DFT results

Compound  System  Theory  Remark  Charge state of lowest formation energy for EF from Ev to Ec of monolayer MoS2 [e]
an S vacancy with added O near the interface of amorphous SiO2 on monolayer MoS2  1.5 Å into the monolayer MoS2 from interface 1  r²SCAN+rVV10  one site in one model; shallow levels aren't counted  0.00
near-interface V_O, amorphous Al2O3 on 1L MoS2  1.5 Å into the amorphous Al2O3 from interface 1, at a site bonded to 3 Al  r²SCAN+rVV10  one site in one model; shallow levels aren't counted; includes a wider rearrangement of the stack; a lower structure may be missing  2
O dangling bond (backed by two Hf) with F in place of the O near the interface of amorphous HfO2 on monolayer MoS2  1.2 Å into the amorphous HfO2 from interface 1  HISS  one site in one model; shallow levels aren't counted  0.00